Calculated properties

* HgPbSe2, atomically thin sheet, +0.75% biaxial strain in its plane: r2SCAN wavenumber of the lowest-lying optical phonon at the Brillouin zone centre (negative if imaginary) 11.42 cm-1
* tetragonal Ag2K2SeTe [P4mm], -1% biaxial strain in the (001) plane: PET-OMat-S (machine-learned potential) wavenumber of the lowest-lying optical phonon at the Brillouin zone centre (negative if imaginary) 26.96 cm-1
* trigonal Al2AsSb [P3m1]: PET-MAD-S 1.6 (machine-learned potential) wavenumber of the lowest-lying optical phonon at the Brillouin zone centre (negative if imaginary) 64.68 cm-1
* TaNbP2 [R-3m]: MACE-MPA-0 (machine-learned potential) wavenumber of the lowest-lying optical phonon at the Brillouin zone centre (negative if imaginary) 61.32 cm-1
* orthorhombic Ta2O5 (tantala) [Cmmm], started as P2/m: LDA wavenumber of the lowest-lying optical phonon at the Brillouin zone centre (negative if imaginary) 23.74 cm-1, mean electronic dielectric constant ε_∞ 5.511, polarization-averaged long-wavelength refractive index 2.348 [expt.: Ta2O5 (phase not stated): electronic permittivity 4.84 (refractive index squared), refractive index 2.24 (single crystal, at 514.5 nm)]
* Co2PdPtCu4 [P4mm]: SevenNet-0 (machine-learned potential) wavenumber of the lowest-lying optical phonon at the Brillouin zone centre (negative if imaginary) 45.98 cm-1
* orthorhombic NiSi (nickel monosilicide) [Pmmn], +1.5% biaxial strain in the (001) plane: PET-OMat-S (machine-learned potential) wavenumber of the lowest-lying optical phonon at the Brillouin zone centre (negative if imaginary) 175.8 cm-1
* cubic SnTi3 [Pm-3m]: SevenNet-l3i5 (machine-learned potential) wavenumber of the lowest-lying optical phonon at the Brillouin zone centre (negative if imaginary) 99.84 cm-1
* rhombohedral Hg5SeTe4 [R3m]: PET-OMAD-S (machine-learned potential) wavenumber of the lowest-lying optical phonon at the Brillouin zone centre (negative if imaginary) 12.38 cm-1
* trigonal GeSSe [P3m1]: PBE+D3(BJ) wavenumber of the lowest-lying optical phonon at the Brillouin zone centre (negative if imaginary) 147.5 cm-1
* monoclinic C5PbSi5Sn [Cm]: MACE-MPA-0 (machine-learned potential) wavenumber of the lowest-lying optical phonon at the Brillouin zone centre (negative if imaginary) 47.40 cm-1
* rhombohedral MgSnN2 (magnesium tin nitride) [R3m], +3% uniaxial strain along [0001], other dimensions held: SevenNet-0+D3(BJ) (machine-learned potential) wavenumber of the lowest-lying optical phonon at the Brillouin zone centre (negative if imaginary) 129.4 cm-1
* orthorhombic AsGa4P3 [Amm2]: GFN1-xTB (tight binding) wavenumber of the lowest-lying optical phonon at the Brillouin zone centre (negative if imaginary) 60.92 cm-1
* HfSiO4 [I41/amd], +3.6% uniaxial strain along [100]: PBE wavenumber of the lowest-lying optical phonon at the Brillouin zone centre (negative if imaginary) 142.9 cm-1
* MnCoNi6 [Pmm2]: MACE-MPA-0 (machine-learned potential) wavenumber of the lowest-lying optical phonon at the Brillouin zone centre (negative if imaginary) 126.6 cm-1
* trigonal CdO4Zn3 [P3m1], +4.5% uniaxial strain along [0001]: PET-OMAD-S+D3(BJ) (machine-learned potential) wavenumber of the lowest-lying optical phonon at the Brillouin zone centre (negative if imaginary) 43.28 cm-1
* wurtzite GaN [P63mc], -1% uniaxial strain along [1-100]: PBE wavenumber of the lowest-lying optical phonon at the Brillouin zone centre (negative if imaginary) 136.2 cm-1, mean electronic dielectric constant ε_∞ 5.973, polarization-averaged long-wavelength refractive index 2.444 [expt.: unstrained GaN (P63mc): electronic permittivity 5.35; unstrained GaN (wurtzite, P63mc): refractive index 2.5 (298 K, near band gap energy)]
* CuPt-ordered AsGa2P: PET-OMat-S+D3(BJ) (machine-learned potential) wavenumber of the lowest-lying optical phonon at the Brillouin zone centre (negative if imaginary) 62.46 cm-1
* LaSc2FeO6 [R3]: PET-OMat-S (machine-learned potential) wavenumber of the lowest-lying optical phonon at the Brillouin zone centre (negative if imaginary) 105.7 cm-1
* monoclinic Ga3N8V3 [Pm]: PET-OMat-S (machine-learned potential) wavenumber of the lowest-lying optical phonon at the Brillouin zone centre (negative if imaginary) 62.84 cm-1
* PtCuAl2 [P-3m1]: PBE wavenumber of the lowest-lying optical phonon at the Brillouin zone centre (negative if imaginary) 123.4 cm-1
* tetragonal IPb2Sb [P4/mmm]: PET-MAD-S 1.6 (machine-learned potential) wavenumber of the lowest-lying optical phonon at the Brillouin zone centre (negative if imaginary) -63.40 cm-1
* trigonal Hf3Se10Zr2 [P-3m1], +1% biaxial strain in the (0001) plane, other dimensions held: MACE-MPA-0+D3(BJ) (machine-learned potential) wavenumber of the lowest-lying optical phonon at the Brillouin zone centre (negative if imaginary) 12.04 cm-1
* hexagonal CuMgS2 [P-6m2]: MACE-MPA-0 (machine-learned potential) wavenumber of the lowest-lying optical phonon at the Brillouin zone centre (negative if imaginary) -215.0 cm-1